{"compound": "HgCd2ZnO4", "space_group": "P3m1, No. 156", "method": "MACE-MPA-0 (machine-learned potential)", "bulk modulus [GPa]": 91}
{"compound": "beta-Co", "method": "PBE", "bulk modulus [GPa]": 215, "experiment": "bulk modulus = 187 GPa (fcc)"}